Computed values

Q: What does r2SCAN+SOC give for La3In2Ga2 (space group C2/m)?
A: The electronic density of states near the Fermi level (within about 0.2 eV) is 0.724 states/eV per atom.

Q: What does DFT-PBEsol give for the (100) facet of Ir3Ni7 (space group #12) (12.6 Å thick)?
A: The workfunction is 4.83 eV.

Q: What does bond-order (force field) give for CdZn2Te3 (space group Cmc21)?
A: The GH is 21.97 GPa, the polycrystalline Young's modulus (Hill) is 57.51 GPa, the ν_VRH is 0.309, the longitudinal sound velocity vl (polycrystalline) is 3.671 km s⁻¹, the transverse sound velocity vt of the polycrystalline aggregate is 1.931 km s⁻¹ and the θD from the mean sound velocity is 208.3 K.

Q: What does DFT-r2SCAN give for a neutral C vacancy in Ta3NbC2N2 (space group P-6m2) (32-atom cell)?
A: The electronic density of states near the Fermi level (within about 0.4 eV) is 0.430 states/eV per atom.

Q: What does SOGGA give for M'-type GdO4Ta?
A: The largest on-site spin moment is 6.786 μ_B.

Task: estimate the DFT-r2SCAN result for Nb2AlC MAX phase (space group P63/mmc).
Answer: a-axis lattice constant 3.104 Å and lattice constant c 13.94 Å
As measured, Nb2AlC (P63/mmc) has a = 3.107, c = 13.888 Å (polycrystal, aluminium-poor samples).

Q: What does r2SCAN+SOC give for the (010) surface of V5Ru6Zn (space group Cmmm) (12.6 Å film)?
A: The electronic density of states near the Fermi level (within about 0.2 eV) is 0.814 states/eV per atom.

Task: estimate the rVV10 result for the (010) surface of Cs2BaCd2O4 (space group C2/m) (4.0 Å film) (remark: doubtful: it includes the strain energy of another functional's geometry).
Answer: E_surf 0.48 J m⁻²

Task: estimate the HSE12 result for the (010) surface of TlHfS2F (space group P21/m) (5.5 Å film).
Answer: E_vac − E_CBM 3.81 eV

Q: What does DFT-HSE06 give for the (10-11) facet of Se3Y2 (space group #167) (11.7 Å thick)?
A: The E_vac − E_CBM is 3.34 eV.

Q: What does r2SCAN+SOC give for a neutral Nb vacancy in NbMo4Pt2Cu (space group P-4m2) (32-atom cell, from the pure elements) (remark: doubtful: it includes the strain energy of another functional's geometry)?
A: The E_f is 3.25 eV.

Q: What does MACE-MPA-0+D3(BJ) (machine-learned potential) give for AgCs2CuNa4O4 (space group #65)?
A: The GH is 6.93 GPa, the polycrystalline Young's modulus (Hill) is 19.56 GPa, the highest Γ-point phonon frequency of the simulation cell is 604.3 cm^-1, the ΔE_mix vs. I4/mmm CsNa2CuO2 and I4/mmm CsNa2AgO2 is 2.909 meV atom⁻¹, the ν_VRH is 0.412 and the longitudinal sound velocity vl (polycrystalline) is 3.205 km s⁻¹.

Q: What does DFT-r2SCAN give for Pd_Fe (site 4 of 4) in Fe13Ge3 (space group #221) (3.85% Pd doping)?
A: The electronic density of states near the Fermi level (within about 0.4 eV) is 0.619 states/eV per atom, the degree of spin polarisation around EF is -42.39 %, the M_tot per cell is 64.05 μ_B and the largest on-site spin moment is 2.945 μ_B.

Task: estimate the rev-vdW-DF2 result for the (101) facet of rutile O2W (9.4 Å thick).
Answer: workfunction 4.13 eV
Experiment gives O2W (P21/c) a work function of 4.95 eV.

Q: What does DFT (LDA) give for the (110) facet of Au5Hf3 (space group #123) (12.4 Å thick)?
A: The workfunction is 4.41 eV.

Task: estimate the r2SCAN+D3(BJ) result for a neutral Ca-on-Zr antisite in CaZrF6 (space group Cmme) (32-atom cell, from the pure elements) (remark: doubtful: the cell's symmetry or starting geometry may have kept it from a lower structure).
Answer: E_f 9.64 eV

Q: What does DFT-r2SCAN give for Al substituting for Hg in BeHgS2 (space group P-4m2) (1 in 8)?
A: The a-axis lattice constant is 3.699 Å, the lattice constant c is 5.665 Å, the average of the 4 shortest interatomic distances from the doping site is 2.289 Å and the relative variation of the volume per atom is -0.553 %.

Task: estimate the DFT-HSE06 result for MoIr5 (space group C2/m).
Answer: electronic density of states near the Fermi level (within about 0.2 eV) 0.552 states/eV per atom

Q: What does r2SCAN+D3(BJ)+SOC give for P2Sc3 (space group #62)?
A: The electronic density of states near the Fermi level (within about 0.4 eV) is 0.676 states/eV per atom.

Q: What does AM05 give for the (11-20) surface of Ca5Mg (space group P-6m2) (5.7 Å film)?
A: The electronic density of states near the Fermi level (within about 0.2 eV) is 1.040 states/eV per atom.

Q: What does PET-OMat-S (machine-learned potential) give for Au_Pt× in AuBa6Pt2 (space group #162) (vs. pure elements, 27 atoms/cell)?
A: The E_f is 0.31 eV.

Q: What does PET-OMAD-S+D3(BJ) (machine-learned potential) give for CdHg2Se3 (space group #36)?
A: The transverse sound velocity vt of the polycrystalline aggregate is 1.226 km s⁻¹ and the θD from the mean sound velocity is 136.7 K.

Q: What does DFT-PBEsol give for Ir_Hf in scheelite-type GeHfO4 (sublattice concentration 1/10)?
A: The M_tot per cell is 1 μ_B and the largest on-site spin moment is 0.513 μ_B.

Task: estimate the HISS result for a two-dimensional crystal of Cl2PRh (space group #156) (1 ML).
Answer: calculated bandgap 3.82 eV